First-principles data

Formula, System, Functional, Remark, Absolute height of the 1st of 3 peaks in the oxygen K-edge absorption spectrum [Mb], X-ray absorption cross-section σ at the 2nd of 3 O K-edge peaks [Mb], Peak absorption cross section σ_peak at the oxygen K edge (3rd peak out of 3) [Mb]
"indium gallium oxide (amorphous, 3 In per 1 Ga)", "O atom (neighbours In at 2.14 Å (which has 5 O), In at 2.18 Å (6 O), In at 2.29 Å (4 O), In at 2.34 Å (6 O); 2.76 Å from the defect) at an O vacancy (charge 0; the missing O was bonded to 3 In; nearest metals In at 1.7 Å, In at 2.0 Å, In at 2.1 Å, In at 3.7 Å and In at 3.7 Å), broadened by 1 eV, energy scale aligned to the experimental peak of ZnO", r²SCAN with a full core hole, not checked against measurements; a learned potential made the glass; the structure isn't a minimum in HSE06; it may ionize in a larger cell, 1.12, 0.81, 0.71